Task: estimate the PET-OMat-S (machine-learned potential) result for ordered AlP0.75As0.25 in #38.
Answer: volume per atom 21.5 Å3/atom